Calculations on vacancy-compensated Al-doped zinc-blende ZnO (Al on 12.5% and vacancies on 6.25% of cation sites) (cell and ions relaxed to zero stress, single Zn39Al6O48 SQS cell) with HSE06 on r²SCAN+rVV10 geometries (remark: not checked against measurements) yield a VBM relative to wurtzite, aligned at the anions of 0.08 eV and a CBO with respect to the wurtzite phase (anion-aligned, positive if higher than in wurtzite) of -0.15 eV.
Calculations on a complex of a barium-for-hafnium substitution and an oxygen monovacancy in monoclinic HfO2 (#14) (at the O site with 3 Hf neighbors (average distance 2.08 Å), spin moment 0 μB in the +2 charge state and 1 μB in the +1 charge state) with HISS (remark: one charge is never the lowest (negative U); the host also self-traps holes; such values missed their lab check) yield an optical ionization energy (vertical) for hole detrapping from charge +2 of 6.27 eV.
Calculations on the recoil ejection of Ti from the surface of fluorinated anatase TiO2(001), with 4.7 terminal F per nm² (Ti bonded to 5 O atoms of the slab and 1.67 Å lower than the highest atom, initial velocity along the outward normal, 1.28 nm² supercell, T = 0 K) with r²SCAN+rVV10 on r²SCAN geometries (remark: not checked against measurements; the free atom's calculated spin isn't the real one's) yield an E_removal (neutral Ti to infinite separation, unrelaxed) of 22.07 eV.
With r²SCAN+rVV10, we obtain for the reaction CH3* + H* → CH4(g) (recombinative desorption) at two top atoms that face each other across a trough (Ga-CH3 and As-H) on otherwise clean GaAs(110) (1.35 nm² cell) a d(C–H) at the TS (bond formed) of 1.54 Å, a d(Ga–C) at the TS (bond cleaved) of 2.17 Å, a d(As–H) at the TS (bond cleaved) of 1.79 Å and a lower bound on the TS imaginary frequency of 1219 cm⁻¹.
Calculations on a chromium-for-germanium substitution in rutile GeO2 (#136) (net magnetization 2 μB (q = 0), 3 μB (q = -1)) with HSE06 (remark: such values missed their lab check) yield a Franck–Condon energy EFC in final charge state 0, from the ground-state geometry of initial charge state -1 of 0.86 eV, a Huang–Rhys factor in charge state 0, starting from the geometry of charge state -1 of 11, an effective vibrational energy ħΩ of the charge 0 state along the 0/-1 configuration coordinate of 77 meV, a Franck–Condon energy EFC in final charge state -1, from the ground-state geometry of initial charge state 0 of 0.88 eV, a Huang–Rhys factor in charge state -1, starting from the geometry of charge state 0 of 11 and an effective vibrational energy ħΩ of the charge -1 state along the 0/-1 configuration coordinate of 77 meV.
With ωB97X-D3(BJ), we obtain for the gas-phase ligand exchange SnCl2 + HN(CH3)2 → Sn(N(CH3)2)Cl + HCl a length of the reacting Sn–Cl bond in the first reactant of 2.35 Å, a Mayer bond order (MBO) of the reactive Sn–Cl bond in the first reactant of 1.01, a Sn Hirshfeld charge (first reactant) of 0.49 e, a length of the reacting H–N bond in the second reactant of 1.01 Å and a Mayer bond order (MBO) of the reactive H–N bond in the second reactant of 0.98.
With r²SCAN ΔSCF, we obtain for an O atom (neighbours Ga at 1.95 Å (which has 5 O), In at 2.18 Å (6 O), In at 2.18 Å (6 O), In at 2.32 Å (5 O)) in amorphous In-Ga-Zn-O (In:Ga:Zn = 2:3:1) (undefected host, quenched structure no. 4) (remark: not checked against measurements; a learned potential made the glass) an O 1s core-level shift (CLS) from the mean O binding energy in the pristine film of -0.53 eV.
Calculations on Co interstitial in a-AlN (in charge state +1, EF = (E_VBM + E_CBM)/2, averaged over the most favourable site per cell) with PBEsol on r²SCAN geometries (remark: not checked against measurements; a learned potential made the glass) yield a solution energy referenced to bulk Co of 1.74 eV and a solution energy relative to an isolated Co atom of -4.08 eV.
With PBEsol ΔSCF on r²SCAN+rVV10 geometries, we obtain for a Cl atom (in ClMoO2; bonded to Mo, and to Ga of the surface) of reacted MoO2Cl2 (split into ClMoO2 (on Ga and O) and Cl (on Ga)) on clean β-Ga2O3(010) slab (0.73 nm⁻² coverage) (remark: its lab check passed, but had no case like this; the surface is metastable, as it has a lower form; other products may be lower) an EB(Cl 2p3/2) (adsorbate-free surface E_vac = 0, calibrated to one experimental line) of 205.00 eV.
With rev-vdW-DF2, we obtain for the band of the bend of OH bonded to Si (one mode per cell) at the reacting site before the step O-H* + (O)2HfCl2* → (O)3HfCl* + HCl (earlier: HfCl4 binds at O-H and loses Cl as HCl, then the grafted group loses Cl as HCl to another O-H) on amorphous SiO2 surface model (OH coverage = 4.1 nm⁻²) (A_cell = 1.5 nm²) (remark: not checked against measurements; one small patch, and a learned potential made the glass) an IR band intensity per simulation cell (electric field along the surface normal) of 21 km/mol.
With PW6B95-D3(BJ)//ωB97X-D3(BJ), we obtain for the gas-phase formation of SiBr3SCH3 and HBr from SiBr4 and CH3SH by protonolysis (remark: the same calculation in ωB97M-V missed its lab check on activation energies; part of the path wasn't followed, so the barrier may be higher) an enthalpy of the singlet transition state relative to the separated reactants at 298 K of 101.0 kJ mol⁻¹.
Calculations on the reaction TaH2(NH2)Cp2* → TaH(NH2)Cp2* + H* on N-terminated ε-TaN(10-11) with harmonic transition-state theory on RPBE//rev-vdW-DF2 (remark: an H atom lies under the surface at this top, so a lower path may exist) yield a log10 of the forward rate constant in s⁻¹ at 200 °C of 4.4, a log10 of the forward rate constant in s⁻¹ at 300 °C of 5.9 and a log10 of the forward rate constant in s⁻¹ at 400 °C of 7.0.
Calculations on SiC (polytype 3C, space group F-43m, dopant Tl, C-site dopant occupancy 6.25%, concentration 3.0×10²¹ cm⁻³) (periodic dopants in the neutral charge state, lattice vectors of the r2SCAN-relaxed undoped host, spin-orbit effects omitted) with TASK on r²SCAN geometries (remark: not checked against measurements; the valence band edge is ill-defined) yield a calculated mean energy of the second-lowest minority-spin in-gap impurity band relative to the VBM of 1.76 eV, a calculated bottom of the second-lowest minority-spin impurity band in the gap above the valence band edge of 1.31 eV, a calculated upper edge of the second-lowest minority-spin in-gap impurity band relative to the VBM of 2.23 eV, a filling of the second-lowest minority-spin impurity band in the gap of 72 %, a fraction on Tl of the second-lowest minority-spin impurity band in the band gap of 32 % and a 2nd-lowest minority-spin in-gap IB weight on Tl's neighbors of 24 %.
Calculations on an O atom (bonded to C, and to In of the surface; accepting an H bond from O) of intact adsorbed hexafluoroacetylacetone (enol) on bare bixbyite In2O3(111) (coverage 0.56 per nm²) with PBEsol ΔSCF on r²SCAN+rVV10 geometries (remark: not checked against measurements) yield a core-level O 1s binding-energy shift relative to O bonded to C in gaseous Hhfac of -2.16 eV.
Calculations on gaseous Zn2(C17H32N3)2(Et)2 in the saturated vapor over solid Zn2(C17H32N3)2(Et)2 (C17H32N3 has SMILES CCN(CC)C(=NC1CCCCC1)[N-]C1CCCCC1) (molecular crystal, space group P-1) with rev-vdW-DF2 (remark: this method missed its lab check on differences between like compounds; melting and decomposition are ignored; this method overstates metal-organics' vapor pressures, on average over tenfold; a very soft mode may overstate the entropy and pressure; this functional's sublimation energies depend on the pseudopotentials) yield an equilibrium mole fraction at the temperature corresponding to a vapor pressure of 1 mmHg of 0.00029.
Calculations on gaseous Rh(CO)(PMe3) (name: carbonyl(trimethylphosphine)rhodium) with binary-encounter-Bethe (BEB) theory on G0W0 levels//ωB97X-D3(BJ) (remark: not checked against measurements) yield a 50 eV total electron ionisation (EI) cross-section of 23.6 Å², a 70 eV total electron ionisation (EI) cross-section of 24.6 Å², a 100 eV total electron ionisation (EI) cross-section of 23.8 Å², a 200 eV total electron ionisation (EI) cross-section of 18.9 Å², a 500 eV total electron ionisation (EI) cross-section of 11.1 Å² and a 1000 eV total electron ionisation (EI) cross-section of 6.75 Å².